Computed values

| compound | symmetry | system | method | remark | result |
|---|---|---|---|---|---|
| gallium nitride (GaN) | - | pair made of a F interstitial defect and a Sn atom occupying a Ga lattice site, charge +1, spin 1/2, about C1 symmetry, nucleus: N with 3 Ga at 1.89 to 1.95 Å and 1 F at 2.16 Å, with the most spin | PBEsol on HSE06 geometries | - | isotropic part of the nitrogen-14 hyperfine tensor 23.9 MHz; axial part b of the ¹⁴N hyperfine interaction (A∥ = a_iso + 2b) 34.1 MHz; C_Q(¹⁴N) 3.30 MHz; net unpaired spin inside the atomic Voronoi polyhedron 0.708 electrons |
| h-BN | - | pair made of a H interstitial defect and a C atom occupying a N lattice site, at the measured lattice, charge -1, spin 1/2, about C3v symmetry, nucleus: N with 3 B at 1.43 to 1.45 Å, 3.02 Å from the atom with the most spin, mean of 6 alike | r2SCAN on HSE06 geometries | this charge is never the stable one; in a test radical the isotropic part was over 25% off the all-electron value | isotropic part of the nitrogen-14 hyperfine tensor -1.01 MHz; axial part b of the ¹⁴N hyperfine interaction (A∥ = a_iso + 2b) 0.10 MHz |
| wurtzite AlN | P63mc | Re on Al's site, charge +3, spin 1/2, about Cs symmetry, nucleus: N with 1 Re at 1.89 Å and 3 Al at 2.01 to 2.02 Å, 1.89 Å from the atom with the most spin | r2SCAN on HSE06 geometries | in a test radical the isotropic part was over 25% off the all-electron value | isotropic part of the nitrogen-14 hyperfine tensor 2.15 MHz; axial part b of the ¹⁴N hyperfine interaction (A∥ = a_iso + 2b) 4.63 MHz |
| β-N₄Si₃ | - | pair made of antisite Si on the N sublattice and an Al atom occupying a Si lattice site, charge +1, spin 1/2, on the N site with 3 Si at a mean 1.73 Å, about C1 symmetry, nucleus: N with 2 Si at 1.70 to 1.71 Å and 1 Al at 1.78 Å, 2.94 Å from the atom with the most spin | DD-PBE0 on HSE06 geometries | this charge is never the stable one | isotropic part of the nitrogen-14 hyperfine tensor 23.4 MHz; axial part b of the ¹⁴N hyperfine interaction (A∥ = a_iso + 2b) 4.12 MHz; net unpaired spin inside the atomic Voronoi polyhedron 0.082 electrons |